Computed values

Crystal; Case; Method; Remark; Result
freestanding (112)-oriented tetragonal Hf0.5Zr0.5O2 (P42/nmc) thin film with a thickness of 8 cation layers; (hkl) in the 3.6 × 3.6 × 5.2 Å cell setting, Hf/Zr ordered in alternate planes, in-plane εxx = εyy = -1.5%, no adsorbates; r2SCAN+rVV10; this method missed its lab check; "percentage change from bulk in the separation of cation layers 1 and 2 (labelled from the surface inwards, mean of upper and lower faces) -14.1 %; percentage change from bulk in the separation of cation layers 2 and 3 (labelled from the surface inwards, mean of upper and lower faces) 6.8 %; percentage change from bulk in the separation of cation layers 3 and 4 (labelled from the surface inwards, mean of upper and lower faces) 4.9 %; percentage change from bulk in the separation of cation layers 4 and 5 (labelled from the surface inwards, mean of upper and lower faces) -2.8 %"
a free-standing (110) film of 4 cation layers cut from α-PbO2-type (Pbcn) GeO2; indexed on a 4.3 × 5.3 × 4.8 Å cell, with 2 HF taken up on each face per 33 Å² cell; r2SCAN+rVV10; not checked against measurements; "percentage change from bulk in the separation of cation layers 1 and 2 (labelled from the surface inwards, mean of upper and lower faces) -0.1 %; percentage change from bulk in the separation of cation layers 2 and 3 (labelled from the surface inwards, mean of upper and lower faces) -0.1 %"
a free-standing (001) film of 6 cation layers cut from tetragonal (P42/nmc) HfO2; indexed on a 3.6 × 3.6 × 5.2 Å cell, with 4 H2O taken up on each face per 25 Å² cell; r2SCAN+rVV10; "not checked against measurements; it may have no barrier to the lower form; only metastable"; "percentage change from bulk in the separation of cation layers 1 and 2 (labelled from the surface inwards, mean of upper and lower faces) -0.2 %; percentage change from bulk in the separation of cation layers 2 and 3 (labelled from the surface inwards, mean of upper and lower faces) -0.1 %; percentage change from bulk in the separation of cation layers 3 and 4 (labelled from the surface inwards, mean of upper and lower faces) -0.1 %"
freestanding (001)-oriented tetragonal ZrO2 (P42/nmc) thin film with a thickness of 6 cation layers; indexing cell: 3.6 × 3.6 × 5.2 Å, surface substitution: O → 2 F, count on each face: 1 per 26 Å² cell; r2SCAN+rVV10; "not checked against measurements; the film left that phase as it relaxed, and what it became depends on the search"; "percentage change from bulk in the separation of cation layers 1 and 2 (labelled from the surface inwards, mean of upper and lower faces) 3.1 %; percentage change from bulk in the separation of cation layers 2 and 3 (labelled from the surface inwards, mean of upper and lower faces) 3.1 %; percentage change from bulk in the separation of cation layers 3 and 4 (labelled from the surface inwards, mean of upper and lower faces) 3.1 %"